KCO2H (Cmcm, orthorhombic), under biaxial strain of +2% in the (100) plane / r2SCAN / calculated smallest direct gap: 4.663 eV
In3Al3S2Te4 (Cm), on the lattice of In3Ga3S2Te4 / HSE06+D3(BJ) / calculated smallest direct gap: 1.859 eV